Computed values

tetragonal AlCuPt2 (space group P4/mmm, tetragonal) by isotropic Eliashberg theory in r²SCAN => isotropic Eliashberg T_c 0.0 K
cubic Pt7Sb (space group Fm-3m, cubic) by isotropic Eliashberg theory in r²SCAN => isotropic Eliashberg T_c 1.7 K
tetragonal InPt7Ge2 (space group I4/mmm, tetragonal) by isotropic Eliashberg theory in PBEsol => isotropic Eliashberg T_c 0.0 K
Pd3CdH (space group Pm-3m) by isotropic Eliashberg theory in r²SCAN => isotropic Eliashberg T_c 1.8 K
cubic Zn7Mo (space group Fm-3m, cubic) by isotropic Eliashberg theory in r²SCAN => isotropic Eliashberg T_c 0.0 K
β-AlNi by isotropic Eliashberg theory in r²SCAN => isotropic Eliashberg T_c 0.0 K
Sc2SbO (space group Pmmn) by isotropic Eliashberg theory in r²SCAN => isotropic Eliashberg T_c 0.2 K
monoclinic Pd2AsSe (space group P21/c, monoclinic) by isotropic Eliashberg theory in r²SCAN => isotropic Eliashberg T_c 3.2 K